Relaxed structures from a DFT study of Ca on Ga's site at the threading edge (a-type) dislocation in GaN (P63mc)

They can include metastable forms and reference structures, such as a clean host or a free molecule. Learned potentials proposed many of the starting structures, and made any amorphous part.

The defect in the perfect supercell (CaGa335N336, charge +1, net moment 1.9 μB), relaxed in r2SCAN:
672
Lattice="17.5099 -19.2996 0 20.6935 19.2996 0 0 0 10.3674" pbc="T T T"
Ga 1.634 -0.976 0
Ga 3.255 1.834 0
Ga 6.406 1.847 0
Ga 31.797 1.846 -0.001
Ga 17.497 15.586 -0.001
Ga 23.89 15.586 0
N 22.293 -14.699 1.945
N 11.137 -11.944 1.948
N 14.318 -11.937 1.95
N 17.51 -11.939 1.944
N 20.702 -11.937 1.95
N 23.882 -11.943 1.948
N 9.548 -9.189 1.948
N 12.73 -9.184 1.948
N 15.917 -9.185 1.948
N 19.104 -9.185 1.947
N 22.29 -9.184 1.948
N 25.472 -9.187 1.948
N 7.959 -6.434 1.948
N 11.141 -6.43 1.948
N 14.325 -6.43 1.948
N 17.51 -6.43 1.948
N 20.695 -6.43 1.948
N 23.879 -6.429 1.948
N 27.062 -6.432 1.948
N 30.244 -6.435 1.948
N 6.369 -3.679 1.948
N 9.552 -3.675 1.948
N 12.735 -3.674 1.948
N 15.918 -3.674 1.948
N 19.102 -3.674 1.948
N 22.286 -3.674 1.948
N 25.469 -3.675 1.948
N 28.651 -3.676 1.948
N 31.834 -3.679 1.948
N 4.781 -0.922 1.945
N 7.963 -0.918 1.948
N 11.145 -0.918 1.948
N 14.328 -0.918 1.948
N 17.51 -0.918 1.948
N 20.693 -0.918 1.948
N 23.876 -0.918 1.948
N 27.058 -0.918 1.948
N 30.24 -0.919 1.948
N 33.422 -0.922 1.944
N 9.558 1.84 1.948
N 12.738 1.839 1.948
N 15.92 1.838 1.948
N 19.102 1.838 1.948
N 22.284 1.838 1.948
N 25.465 1.839 1.948
N 28.645 1.839 1.948
N 31.824 1.841 1.95
N 7.965 4.599 1.948
N 11.146 4.597 1.948
N 14.328 4.595 1.948
N 17.51 4.594 1.948
N 20.693 4.594 1.948
N 23.875 4.594 1.948
N 27.057 4.596 1.948
N 30.239 4.598 1.948
N 33.42 4.6 1.945
N 19.101 7.349 1.948
N 22.284 7.35 1.948
N 9.554 7.354 1.948
N 12.736 7.352 1.948
N 15.919 7.35 1.948
N 25.467 7.351 1.948
N 28.649 7.353 1.948
N 11.144 10.11 1.948
N 14.326 10.106 1.948
N 17.509 10.105 1.948
N 20.693 10.105 1.948
N 23.876 10.105 1.948
N 27.059 10.107 1.948
N 15.916 12.859 1.948
N 19.101 12.86 1.947
N 22.285 12.86 1.948
N 25.47 12.86 1.948
N 17.506 15.611 1.95
N 20.693 15.615 1.945
N 15.916 -14.695 1.95
N 19.104 -14.694 1.95
N 1.599 -0.925 1.951
N 36.604 -0.926 1.951
N 3.193 1.836 1.952
N 6.38 1.842 1.95
N 35.01 1.836 1.951
N 23.88 15.612 1.95
N 17.51 -17.463 2.12
Ga 14.322 -15.619 2.578
Ga 17.51 -15.625 2.614
Ga 20.697 -15.618 2.578
Ga 12.729 -12.862 2.587
Ga 15.915 -12.855 2.584
Ga 19.105 -12.854 2.584
Ga 22.291 -12.861 2.587
Ga 11.14 -10.106 2.587
Ga 14.323 -10.1 2.588
Ga 17.51 -10.102 2.586
Ga 20.697 -10.099 2.588
Ga 23.88 -10.105 2.587
Ga 27.062 -10.107 2.587
Ga 9.551 -7.351 2.587
Ga 28.652 -7.353 2.587
Ga 12.733 -7.347 2.587
Ga 15.918 -7.347 2.587
Ga 19.102 -7.346 2.587
Ga 22.287 -7.346 2.587
Ga 25.47 -7.35 2.587
Ga 4.781 -4.603 2.588
Ga 7.962 -4.597 2.587
Ga 11.144 -4.593 2.587
Ga 14.327 -4.592 2.587
Ga 17.51 -4.592 2.587
Ga 20.694 -4.591 2.587
Ga 23.877 -4.592 2.587
Ga 27.059 -4.595 2.587
Ga 30.241 -4.597 2.587
Ga 3.192 -1.846 2.585
Ga 6.373 -1.84 2.586
Ga 9.555 -1.838 2.587
Ga 12.737 -1.837 2.587
Ga 15.919 -1.836 2.587
Ga 19.102 -1.836 2.587
Ga 22.284 -1.836 2.587
Ga 25.466 -1.837 2.587
Ga 28.648 -1.839 2.587
Ga 31.83 -1.841 2.586
Ga 35.011 -1.847 2.585
Ga 1.589 0.921 2.617
Ga 4.787 0.917 2.585
Ga 7.969 0.919 2.589
Ga 11.149 0.92 2.588
Ga 14.329 0.92 2.587
Ga 17.511 0.92 2.587
Ga 20.692 0.919 2.587
Ga 23.874 0.919 2.587
Ga 27.055 0.919 2.587
Ga 30.234 0.918 2.588
Ga 33.416 0.917 2.585
Ga 36.613 0.921 2.616
Ga 6.373 3.681 2.587
Ga 9.556 3.678 2.587
Ga 12.737 3.677 2.587
Ga 15.919 3.676 2.587
Ga 19.101 3.676 2.587
Ga 22.284 3.676 2.587
Ga 25.466 3.676 2.587
Ga 28.648 3.677 2.587
Ga 31.83 3.68 2.587
Ga 7.963 6.437 2.587
Ga 11.145 6.434 2.587
Ga 14.327 6.432 2.587
Ga 17.51 6.431 2.587
Ga 20.693 6.431 2.587
Ga 23.875 6.432 2.587
Ga 27.058 6.433 2.587
Ga 30.24 6.435 2.587
Ga 12.734 9.189 2.587
Ga 15.918 9.187 2.587
Ga 19.101 9.186 2.587
Ga 22.285 9.187 2.587
Ga 25.468 9.188 2.587
Ga 28.651 9.19 2.587
Ga 14.323 11.943 2.587
Ga 17.509 11.942 2.587
Ga 20.693 11.941 2.587
Ga 23.877 11.942 2.587
Ga 27.063 11.944 2.587
Ga 15.912 14.696 2.588
Ga 19.101 14.697 2.587
Ga 22.285 14.697 2.587
Ga 20.693 17.456 2.578
N 14.319 -15.618 4.529
N 20.701 -15.618 4.529
N 12.731 -12.862 4.539
N 15.915 -12.852 4.535
N 19.105 -12.852 4.535
N 22.29 -12.862 4.539
N 11.141 -10.106 4.54
N 14.324 -10.101 4.54
N 17.51 -10.103 4.539
N 20.697 -10.1 4.54
N 23.879 -10.105 4.539
N 27.062 -10.108 4.54
N 9.551 -7.351 4.54
N 25.469 -7.35 4.54
N 28.652 -7.352 4.54
N 12.734 -7.348 4.54
N 15.918 -7.348 4.539
N 19.102 -7.347 4.539
N 22.287 -7.347 4.54
N 4.78 -4.602 4.54
N 7.961 -4.596 4.54
N 11.144 -4.593 4.54
N 14.327 -4.593 4.54
N 17.51 -4.592 4.539
N 20.694 -4.592 4.539
N 23.877 -4.593 4.54
N 27.059 -4.595 4.54
N 30.241 -4.597 4.54
N 3.194 -1.848 4.536
N 6.372 -1.84 4.54
N 9.554 -1.838 4.54
N 12.736 -1.837 4.54
N 15.919 -1.837 4.54
N 19.102 -1.837 4.54
N 22.285 -1.837 4.54
N 25.467 -1.837 4.54
N 28.649 -1.839 4.54
N 31.831 -1.841 4.54
N 35.009 -1.849 4.536
N 4.789 0.916 4.537
N 7.967 0.919 4.54
N 11.147 0.919 4.54
N 14.328 0.919 4.54
N 17.51 0.919 4.54
N 20.693 0.919 4.54
N 23.875 0.919 4.54
N 27.056 0.919 4.54
N 30.236 0.918 4.54
N 33.414 0.915 4.536
N 6.372 3.679 4.54
N 9.555 3.677 4.54
N 12.736 3.676 4.54
N 15.919 3.676 4.54
N 19.101 3.675 4.54
N 22.284 3.675 4.54
N 25.466 3.676 4.54
N 28.649 3.677 4.54
N 31.831 3.678 4.54
N 7.962 6.436 4.54
N 11.144 6.434 4.54
N 14.327 6.432 4.54
N 17.51 6.432 4.54
N 20.693 6.431 4.54
N 23.876 6.432 4.54
N 27.059 6.433 4.54
N 30.241 6.435 4.54
N 12.734 9.189 4.54
N 15.917 9.188 4.54
N 19.101 9.187 4.54
N 22.285 9.187 4.54
N 25.468 9.188 4.54
N 28.652 9.19 4.54
N 14.324 11.944 4.54
N 17.509 11.943 4.539
N 20.693 11.943 4.539
N 23.878 11.943 4.54
N 27.063 11.944 4.54
N 15.913 14.697 4.54
N 19.1 14.698 4.539
N 22.286 14.698 4.54
N 20.694 17.452 4.529
N 17.51 -15.605 4.58
N 1.608 0.91 4.582
N 36.595 0.909 4.58
Ga 17.509 -17.46 5.184
Ga 15.904 -14.691 5.17
Ga 19.115 -14.69 5.17
Ga 22.291 -14.7 5.177
Ga 11.138 -11.944 5.178
Ga 14.321 -11.939 5.176
Ga 17.51 -11.941 5.177
Ga 20.699 -11.938 5.176
Ga 23.882 -11.943 5.178
Ga 9.549 -9.189 5.178
Ga 12.731 -9.185 5.178
Ga 15.917 -9.185 5.178
Ga 19.103 -9.185 5.178
Ga 22.29 -9.184 5.178
Ga 25.472 -9.188 5.178
Ga 7.959 -6.434 5.178
Ga 11.142 -6.431 5.178
Ga 14.326 -6.43 5.178
Ga 17.51 -6.429 5.178
Ga 20.695 -6.429 5.178
Ga 23.879 -6.43 5.178
Ga 27.061 -6.432 5.178
Ga 30.243 -6.435 5.178
Ga 6.37 -3.679 5.178
Ga 9.552 -3.676 5.178
Ga 12.736 -3.674 5.178
Ga 15.919 -3.674 5.178
Ga 19.102 -3.674 5.178
Ga 22.285 -3.674 5.178
Ga 25.468 -3.675 5.178
Ga 28.651 -3.677 5.178
Ga 31.833 -3.68 5.178
Ga 1.596 -0.939 5.169
Ga 4.78 -0.921 5.178
Ga 7.964 -0.919 5.178
Ga 11.146 -0.918 5.179
Ga 14.328 -0.918 5.179
Ga 17.511 -0.918 5.178
Ga 20.693 -0.918 5.178
Ga 23.876 -0.918 5.178
Ga 27.058 -0.919 5.178
Ga 30.24 -0.92 5.178
Ga 33.423 -0.922 5.178
Ga 36.607 -0.939 5.169
Ga 3.203 1.845 5.169
Ga 6.378 1.841 5.176
Ga 9.558 1.84 5.178
Ga 12.739 1.839 5.179
Ga 15.92 1.838 5.179
Ga 19.102 1.838 5.179
Ga 22.283 1.838 5.178
Ga 25.465 1.838 5.178
Ga 28.645 1.839 5.178
Ga 31.826 1.839 5.176
Ga 35 1.845 5.169
Ga 7.965 4.598 5.178
Ga 11.146 4.596 5.178
Ga 14.328 4.595 5.179
Ga 17.51 4.594 5.179
Ga 20.693 4.594 5.178
Ga 23.875 4.594 5.178
Ga 27.057 4.595 5.178
Ga 30.239 4.597 5.178
Ga 33.422 4.599 5.177
Ga 15.919 7.35 5.178
Ga 19.101 7.349 5.178
Ga 22.284 7.349 5.178
Ga 9.554 7.354 5.178
Ga 12.736 7.351 5.178
Ga 25.467 7.351 5.178
Ga 28.649 7.352 5.178
Ga 11.144 10.109 5.178
Ga 14.326 10.106 5.178
Ga 17.509 10.105 5.178
Ga 20.693 10.104 5.178
Ga 23.876 10.105 5.178
Ga 27.06 10.106 5.178
Ga 15.916 12.859 5.178
Ga 19.101 12.859 5.178
Ga 22.285 12.86 5.178
Ga 25.47 12.86 5.178
Ga 17.505 15.613 5.176
Ga 20.693 15.616 5.176
Ga 23.881 15.613 5.176
N 15.891 -14.683 7.114
N 19.129 -14.683 7.114
N 22.295 -14.697 7.132
N 11.137 -11.943 7.131
N 14.317 -11.935 7.128
N 17.51 -11.942 7.132
N 20.703 -11.935 7.128
N 23.883 -11.942 7.131
N 9.548 -9.188 7.131
N 12.73 -9.184 7.13
N 15.917 -9.185 7.131
N 19.103 -9.185 7.131
N 22.291 -9.183 7.13
N 25.472 -9.187 7.131
N 7.959 -6.434 7.131
N 11.141 -6.43 7.131
N 14.326 -6.43 7.131
N 17.51 -6.429 7.131
N 20.695 -6.429 7.131
N 23.879 -6.429 7.131
N 27.062 -6.432 7.131
N 30.244 -6.435 7.131
N 6.369 -3.679 7.131
N 9.552 -3.675 7.131
N 12.735 -3.674 7.131
N 15.918 -3.674 7.131
N 19.102 -3.674 7.131
N 22.286 -3.674 7.131
N 25.469 -3.674 7.131
N 28.651 -3.676 7.131
N 31.833 -3.679 7.131
N 1.597 -0.954 7.114
N 36.606 -0.955 7.113
N 4.779 -0.92 7.133
N 7.963 -0.919 7.132
N 11.145 -0.918 7.132
N 14.328 -0.918 7.132
N 17.51 -0.918 7.131
N 20.693 -0.918 7.131
N 23.876 -0.918 7.131
N 27.058 -0.918 7.131
N 30.24 -0.92 7.131
N 33.424 -0.921 7.132
N 6.382 1.842 7.129
N 9.559 1.84 7.131
N 12.738 1.839 7.131
N 15.92 1.838 7.131
N 19.102 1.838 7.131
N 22.283 1.838 7.131
N 25.465 1.839 7.131
N 28.644 1.84 7.131
N 31.821 1.841 7.128
N 3.217 1.852 7.114
N 34.986 1.852 7.113
N 7.966 4.599 7.131
N 11.147 4.597 7.131
N 14.328 4.595 7.131
N 17.51 4.594 7.131
N 20.693 4.594 7.131
N 23.875 4.594 7.131
N 27.056 4.596 7.131
N 30.237 4.598 7.131
N 33.418 4.601 7.132
N 19.101 7.349 7.131
N 22.284 7.35 7.131
N 9.555 7.355 7.131
N 12.736 7.352 7.131
N 15.919 7.35 7.131
N 25.467 7.351 7.131
N 28.649 7.353 7.131
N 11.144 10.11 7.131
N 14.326 10.106 7.131
N 17.509 10.104 7.131
N 20.693 10.104 7.131
N 23.876 10.105 7.131
N 27.059 10.107 7.131
N 15.916 12.858 7.13
N 19.101 12.858 7.131
N 22.285 12.858 7.131
N 25.47 12.859 7.131
N 17.504 15.609 7.128
N 20.693 15.612 7.132
N 23.882 15.61 7.128
N 17.51 -17.463 7.196
Ga 17.51 -15.556 7.737
Ga 1.649 0.886 7.724
Ga 36.552 0.885 7.728
Ga 14.317 -15.617 7.769
Ga 20.703 -15.615 7.77
Ga 12.729 -12.859 7.769
Ga 22.291 -12.858 7.769
Ga 15.909 -12.849 7.771
Ga 19.111 -12.849 7.771
Ga 11.14 -10.105 7.77
Ga 14.322 -10.098 7.769
Ga 17.51 -10.101 7.769
Ga 20.698 -10.098 7.769
Ga 23.881 -10.104 7.77
Ga 27.063 -10.107 7.77
Ga 9.551 -7.351 7.77
Ga 28.651 -7.353 7.77
Ga 12.733 -7.346 7.77
Ga 15.918 -7.346 7.77
Ga 19.102 -7.346 7.77
Ga 22.288 -7.345 7.77
Ga 25.47 -7.349 7.77
Ga 4.781 -4.605 7.769
Ga 7.962 -4.597 7.77
Ga 11.144 -4.593 7.77
Ga 14.327 -4.592 7.77
Ga 17.51 -4.591 7.77
Ga 20.694 -4.591 7.77
Ga 23.877 -4.592 7.77
Ga 27.059 -4.595 7.77
Ga 30.24 -4.598 7.77
Ga 3.194 -1.855 7.769
Ga 35.009 -1.855 7.769
Ga 6.374 -1.841 7.769
Ga 9.555 -1.838 7.77
Ga 12.737 -1.837 7.77
Ga 15.919 -1.836 7.77
Ga 19.102 -1.836 7.77
Ga 22.284 -1.836 7.77
Ga 25.466 -1.837 7.77
Ga 28.648 -1.839 7.77
Ga 31.829 -1.842 7.769
Ga 4.795 0.92 7.77
Ga 7.971 0.92 7.769
Ga 11.149 0.92 7.77
Ga 14.329 0.92 7.77
Ga 17.511 0.92 7.77
Ga 20.692 0.92 7.77
Ga 23.874 0.919 7.77
Ga 27.054 0.919 7.77
Ga 30.232 0.919 7.769
Ga 33.408 0.919 7.77
Ga 6.376 3.68 7.769
Ga 9.556 3.678 7.77
Ga 12.738 3.677 7.771
Ga 15.919 3.676 7.771
Ga 19.101 3.676 7.77
Ga 22.283 3.676 7.77
Ga 25.465 3.676 7.77
Ga 28.647 3.677 7.77
Ga 31.827 3.679 7.769
Ga 7.964 6.437 7.77
Ga 11.145 6.434 7.77
Ga 14.327 6.432 7.77
Ga 17.51 6.431 7.77
Ga 20.693 6.431 7.77
Ga 23.875 6.432 7.77
Ga 27.058 6.433 7.77
Ga 30.24 6.436 7.77
Ga 12.734 9.189 7.77
Ga 15.917 9.187 7.77
Ga 19.101 9.186 7.77
Ga 22.285 9.186 7.77
Ga 25.468 9.188 7.77
Ga 28.651 9.19 7.77
Ga 14.323 11.942 7.77
Ga 17.508 11.941 7.77
Ga 20.693 11.941 7.769
Ga 23.878 11.941 7.77
Ga 27.063 11.943 7.77
Ga 15.911 14.694 7.768
Ga 19.099 14.695 7.768
Ga 22.287 14.695 7.768
Ga 20.693 17.45 7.769
N 17.51 -15.333 9.632
N 1.869 0.761 9.623
N 36.341 0.764 9.625
N 14.321 -15.62 9.727
N 20.699 -15.619 9.727
N 12.726 -12.858 9.722
N 22.295 -12.857 9.722
N 15.892 -12.807 9.722
N 19.129 -12.806 9.722
N 11.139 -10.105 9.723
N 14.317 -10.087 9.721
N 17.51 -10.092 9.722
N 20.703 -10.086 9.721
N 23.881 -10.103 9.723
N 27.063 -10.107 9.723
N 9.552 -7.351 9.723
N 28.651 -7.353 9.723
N 12.732 -7.343 9.723
N 15.918 -7.344 9.723
N 19.103 -7.344 9.723
N 22.289 -7.342 9.722
N 25.47 -7.349 9.723
N 4.789 -4.614 9.722
N 7.964 -4.598 9.723
N 11.144 -4.592 9.723
N 14.327 -4.591 9.723
N 17.51 -4.591 9.723
N 20.694 -4.591 9.723
N 23.877 -4.591 9.723
N 27.059 -4.595 9.723
N 30.239 -4.599 9.723
N 3.224 -1.891 9.721
N 34.98 -1.891 9.721
N 6.382 -1.846 9.722
N 9.558 -1.839 9.723
N 12.738 -1.837 9.723
N 15.919 -1.836 9.723
N 19.102 -1.836 9.723
N 22.284 -1.837 9.723
N 25.466 -1.837 9.723
N 28.646 -1.84 9.723
N 31.821 -1.846 9.722
N 4.842 0.912 9.721
N 7.983 0.917 9.722
N 11.152 0.919 9.723
N 14.33 0.919 9.723
N 17.511 0.919 9.723
N 20.692 0.919 9.723
N 23.873 0.919 9.723
N 27.051 0.918 9.723
N 30.22 0.916 9.722
N 33.362 0.912 9.721
N 6.378 3.682 9.723
N 9.557 3.678 9.723
N 12.738 3.676 9.723
N 15.919 3.676 9.723
N 19.101 3.675 9.723
N 22.284 3.675 9.723
N 25.465 3.676 9.723
N 28.646 3.677 9.723
N 31.825 3.68 9.723
N 7.965 6.438 9.723
N 11.145 6.434 9.723
N 14.327 6.432 9.723
N 17.51 6.431 9.723
N 20.693 6.431 9.723
N 23.875 6.431 9.723
N 27.058 6.433 9.723
N 30.238 6.436 9.723
N 12.734 9.188 9.723
N 15.917 9.187 9.723
N 19.101 9.186 9.723
N 22.285 9.186 9.723
N 25.468 9.188 9.723
N 28.652 9.19 9.723
N 14.321 11.94 9.723
N 17.508 11.941 9.723
N 20.693 11.939 9.722
N 23.878 11.941 9.723
N 27.065 11.941 9.723
N 15.904 14.685 9.721
N 19.099 14.692 9.722
N 22.287 14.693 9.722
N 20.694 17.457 9.727
Ca 17.514 -17.477 10.238
Ga 22.297 -14.695 10.361
Ga 15.898 -14.645 10.363
Ga 19.12 -14.644 10.363
Ga 11.133 -11.943 10.362
Ga 14.303 -11.918 10.366
Ga 17.51 -11.93 10.358
Ga 20.717 -11.917 10.366
Ga 23.887 -11.941 10.362
Ga 9.547 -9.189 10.362
Ga 12.725 -9.178 10.363
Ga 15.915 -9.18 10.362
Ga 19.105 -9.18 10.362
Ga 22.295 -9.177 10.363
Ga 25.473 -9.187 10.362
Ga 7.96 -6.436 10.363
Ga 11.14 -6.429 10.363
Ga 14.325 -6.428 10.362
Ga 17.51 -6.428 10.362
Ga 20.696 -6.427 10.362
Ga 23.881 -6.427 10.362
Ga 27.061 -6.432 10.362
Ga 30.242 -6.437 10.362
Ga 6.373 -3.683 10.363
Ga 9.554 -3.676 10.363
Ga 12.736 -3.674 10.362
Ga 15.919 -3.673 10.362
Ga 19.102 -3.673 10.362
Ga 22.286 -3.673 10.362
Ga 25.468 -3.674 10.362
Ga 28.649 -3.678 10.362
Ga 31.83 -3.684 10.362
Ga 36.569 -0.973 10.366
Ga 4.792 -0.928 10.359
Ga 7.969 -0.92 10.363
Ga 11.148 -0.918 10.363
Ga 14.329 -0.918 10.362
Ga 17.511 -0.918 10.362
Ga 20.693 -0.918 10.362
Ga 23.875 -0.918 10.362
Ga 27.056 -0.919 10.362
Ga 30.234 -0.921 10.362
Ga 33.412 -0.928 10.359
Ga 9.567 1.842 10.364
Ga 12.742 1.839 10.363
Ga 15.921 1.838 10.363
Ga 19.102 1.838 10.362
Ga 22.283 1.838 10.362
Ga 25.462 1.839 10.363
Ga 28.636 1.841 10.363
Ga 34.951 1.832 10.366
Ga 7.969 4.602 10.362
Ga 11.148 4.597 10.363
Ga 14.329 4.595 10.362
Ga 17.511 4.594 10.362
Ga 20.692 4.593 10.362
Ga 23.874 4.594 10.362
Ga 27.055 4.596 10.362
Ga 30.235 4.601 10.362
Ga 33.417 4.603 10.361
Ga 15.919 7.349 10.362
Ga 19.101 7.348 10.362
Ga 22.284 7.349 10.362
Ga 9.556 7.355 10.362
Ga 12.737 7.351 10.362
Ga 25.466 7.35 10.362
Ga 28.647 7.353 10.363
Ga 11.144 10.109 10.362
Ga 14.325 10.103 10.363
Ga 17.51 10.102 10.362
Ga 20.693 10.102 10.362
Ga 23.876 10.103 10.362
Ga 27.06 10.104 10.363
Ga 15.913 12.851 10.363
Ga 19.102 12.854 10.362
Ga 22.284 12.854 10.362
Ga 25.473 12.851 10.363
Ga 20.693 15.609 10.361
